## H-capped Si(100)-(2×1) dimer surface, one H per dimer atom, after F substitution of 3.4 H per square nanometre, removal of one surface atom as SiF4(g), lateral cell area of 1.18 nm²
rev-vdW-DF2//r²SCAN+rVV10 results
remark: not checked against measurements; an upper bound
removal energy at the easiest site found, with any ligands taken from the surface: 4.79 eV

## hydroxylated α-Al₂O₃(0001) at 15.3 bridging OH per 100 Å² after adsorbing 2.9 HF per 100 Å², removal of one surface atom as AlF3(g), lateral cell area of 1.37 nm²
HSE06//r²SCAN+rVV10 results
remark: not checked against measurements; a rebuilt layer, which a real surface needn't reach; an upper bound
removal energy at the easiest site found, with any ligands taken from the surface: 6.96 eV

## initially clean Cu(111) after adsorption of 6.1 I atoms per nm², removal of one surface atom as CuI2(g), lateral cell area of 0.66 nm²
r²SCAN+rVV10 results
remark: not checked against measurements; an upper bound
removal energy at the easiest site found, with any ligands taken from the surface: 5.61 eV

## Si₀.₅Ge₀.₅(100)-(2×1), one Cl on each dimer atom, with 4.9 Cl nm⁻² subsequently substituted by F, removal of one surface atom as SiF3(g), lateral cell area of 1.23 nm²
RPBE//r²SCAN+rVV10 results
remark: not checked against measurements; a rebuilt layer, which a real surface needn't reach; an upper bound; one random arrangement of the alloy
removal energy at the easiest site found, with any ligands taken from the surface: 2.08 eV

## initially bare Al(111), after adsorbing 4.8 Cl per nm², removal of one surface atom as AlCl3(g), 0.83 nm² cell
rev-vdW-DF2//r²SCAN+rVV10 results
remark: not checked against measurements; a rebuilt layer, which a real surface needn't reach; an upper bound
removal energy at the easiest site found, with any ligands taken from the surface: 1.26 eV

## initially bare (10-10)-oriented AlN after a surface uptake of 4.3 × 10¹⁴ HBr/cm², removal of one surface atom as AlBr3(g), lateral cell area of 0.93 nm²
rev-vdW-DF2//r²SCAN+rVV10 results
remark: not checked against measurements; an upper bound
removal energy at the easiest site found, with any ligands taken from the surface: 6.95 eV

## hydroxylated monoclinic HfO₂(-111) (2.3 terminal + 2.3 bridging OH nm⁻²) after adsorbing 4.6 HF nm⁻², removal of one surface atom as H2O(g), lateral cell area of 1.31 nm²
r²SCAN+rVV10 results
remark: not checked against measurements; a rebuilt layer, which a real surface needn't reach; an upper bound
removal energy at the easiest site found, with any ligands taken from the surface: 1.36 eV

## fluorinated (111) surface of bixbyite In₂O₃ with 3.4 bridging F atoms per nm², following adsorption of 0.6 HF per nm², removal of one surface atom as InF3(g), lateral cell area of 1.78 nm²
RPBE//r²SCAN+rVV10 results
remark: not checked against measurements; an upper bound
removal energy at the easiest site found, with any ligands taken from the surface: 4.44 eV

## initially bare Ru(0001), after adsorbing 4.0 O per nm², removal of one surface atom as Ru(g), 0.76 nm² cell
RPBE//r²SCAN+rVV10 results
remark: not checked against measurements; an upper bound
removal energy at the easiest site found, with any ligands taken from the surface: 7.64 eV

## initially bare TiN(100), after adsorbing 22.4 O per nm², removal of one surface atom as NO(g), 0.71 nm² cell
rev-vdW-DF2//r²SCAN+rVV10 results
remark: not checked against measurements; a rebuilt layer, which a real surface needn't reach; an upper bound; the slab may be too thin
removal energy at the easiest site found, with any ligands taken from the surface: 5.64 eV

## initially bare anatase TiO2(101), after adsorbing 2.6 HF per nm², removal of one surface atom as H2O(g), 1.16 nm² cell
rev-vdW-DF2//r²SCAN+rVV10 results
remark: not checked against measurements; an upper bound
removal energy at the easiest site found, with any ligands taken from the surface: 1.11 eV

## OH-covered am-InGaZnO₄ in a rearranged geometry, with 6.9 × 10¹⁴ OH/cm² replaced by F, removal of one surface atom as InF3(g), lateral cell area of 1.16 nm²
HSE06//r²SCAN+rVV10 results
remark: not checked against measurements; an upper bound; one patch of a glass that a learned potential made
removal energy at the easiest site found, with any ligands taken from the surface: 4.21 eV

## initially bare Ge(100), with buckled dimers (p(2×2)), after adsorbing 12.5 Br per nm², removal of one surface atom as GeBr4(g), 1.28 nm² cell
r²SCAN+rVV10 results
remark: not checked against measurements; a rebuilt layer, which a real surface needn't reach; an upper bound
removal energy at the easiest site found, with any ligands taken from the surface: 2.08 eV